Simulation summary

YCoSn2 (Cmcm) by MACE-MPA-0 (machine-learned potential) -> formation energy -0.47 eV per atom
Ti2W2N3 (I4/mmm) by PET-OMat-S (machine-learned potential) -> frequency of the lowest Γ-point optical mode (negative values denote imaginary frequencies) 76.06 1/cm